According to PET-OMat-S (machine-learned potential), Hf substituting for La in BaLa2ZnS5 (I4/mcm) (1 in 8) has a ΔE_sub of 2.88 eV. According to LDA, the Sn_Si defect (6-fold site) in Zr10Si7 (P-31m) (1 in 21) (remark: doubtful: it includes the strain energy of another functional's geometry) has a ΔE_sub of 1.87 eV. At the r2SCAN level, Ba substituting for K in CsKZnSn (Amm2) (1 in 8) (remark: doubtful) shows a ΔE_sub of -0.25 eV. According to HSE06, the O_Se defect in chalcopyrite silver aluminium diselenide (1 in 16) has a ΔE_sub of -2.11 eV.